compound  symmetry  case  method  remark  result
CuLi₂S₂Se₂V  Pmm2  -  r²SCAN  -  volume per atom 23.7 A^3/atom
C₃N₂NbTi₄  I4/mmm  (001) slab  r²SCAN  -  surface formation energy 1.38 J/m^2
TaNbN2  P63/mmc  -  r²SCAN  -  formation energy per atom -1.33 eV atom⁻¹
ScMnCo4Al2  P4/mmm  double counting: fixed, bands: r2scan, kelvin: 600  r2SCAN+DMFT at 600 K with a fixed double counting, paramagnetic, with an assumed rate for phonons  -  DMFT resistivity in the paramagnetic state at 600 K 237 micro-ohm cm
Hf3TeSe5  P31m  -  r2SCAN+rVV10  -  incompressibility 32 GPa
TiIr3O8  Immm  -  r²SCAN  -  calculated energy gap 0.00 eV
Au₂CaSi₂  I4/mmm  -  r2SCAN+rVV10  -  incompressibility 109 GPa
CdIn  P4/nmm  (103) surface  r2SCAN+rVV10  perhaps lowered by a distortion  surface formation energy 0.57 J/m^2
PON (phosphorus oxynitride)  P2₁2₁2₁  (001) slab  r²SCAN  -  surface formation energy 1.05 J/m^2
Bi₂Ti₂O₇ (bismuth pyrotitanate)  I4̄2d  -  DD-r2SCANH with spin-orbit coupling  -  offset of the lowest direct gap above the band gap computed with DD-r²SCANH 0.05 eV
Be9O6N2  P63/mmc  -  r²SCAN  -  shear modulus μ 171 GPa; Young's modulus of elasticity 409 GPa
B₂TaTi  Amm2  -  r²SCAN  -  volume per atom 10.9 A^3/atom
B₆LiSiZn  Cmce  -  r²SCAN  -  formation energy per atom -0.06 eV atom⁻¹
LiVFeGe  F-43m  -  r²SCAN  -  magnetic moment per atom 0.00 Bohr magnetons per atom
Ca₄GeTe₅  R3̄m  -  r2SCANh  -  calculated minimum direct band gap 2.34 eV; calculated E_gap with SO coupling 2.11 eV; crystal density 4.60 g/cm³; energy above the convex hull of competing phases 49 meV per atom
MgSc6O3N4  R3  -  r²SCAN  -  crystal density 4.28 g/cm³; cohesive energy E_c 6.42 eV atom⁻¹; density of states at the Fermi level 0.196 per eV per atom
CaGa₂O₄ (calcium gallate)  P2₁/m  -  HSE06  -  calculated energy gap 5.08 eV
Cd₂Ga₄P₄S₄Si  P4̄  -  r²SCAN  -  crystal density 4.03 g/cm³; energy above the convex hull of competing phases 77 meV per atom; cohesive energy E_c 3.48 eV atom⁻¹
SSe₂Zr₂  Fddd  -  r²SCAN  -  hyperbolic bandwidth 0.00 eV; chroma C* 3; L* value 53; CIELAB red–green component -3; CIE b* 0.0; minimum ħω_p over polarizations 2.86 eV
Ti₃O₅ (trititanium pentoxide)  C2/m  -  r²SCAN  -  incompressibility 190 GPa
AcInZn  P6₃mc  -  r2SCAN+rVV10  -  volume per atom 27.9 A^3/atom
D1a Ni₄W  -  -  r²SCAN  -  electron-phonon resistivity at 300 K 26.4 micro-ohm cm
B₃BeCMg₂N  P3m1  -  r²SCAN  -  incompressibility 188 GPa
chalcopyrite magnesium silicon nitride  -  -  r²SCAN  -  r2SCAN electronic dielectric constant 4.15
MnO₅Y₂  C2/m  temperature: 300  Boltzmann equation in r2SCAN  -  mean ratio of phonon line width to phonon frequency at 300 K (DFT-BTE, r2SCAN) 0.96 %; fraction of the phonon thermal conductivity carried by interband tunneling at 300 K (r2SCAN BTE) 2.29 %
ordered Hf₀.₇₅Zr₀.₂₅C  Pm3̄m  -  r²SCAN  -  calculated energy gap 0.00 eV
Ca₂LiOSb  P4/mmm  -  HSE06  -  calculated minimum direct band gap 0.95 eV
TaIrB2  P-6m2  -  PBEsol  -  magnetic moment per atom 0.00 Bohr magnetons per atom
TaW₆  R3̄m  -  r2SCAN+D4  -  formation energy per atom -0.06 eV atom⁻¹
BiLaO₂Se  Cmcm  -  HSE06  -  calculated minimum direct band gap 2.85 eV; calculated E_gap with SO coupling 2.48 eV; crystal density 7.89 g/cm³; energy above the convex hull of competing phases 1 meV per atom
As₂₃B₂₃GeSi  P3m1  -  r2SCAN+rVV10  -  incompressibility 139 GPa
Ga₆LiSi  Imma  -  r2SCAN+rVV10  -  volume per atom 20.9 A^3/atom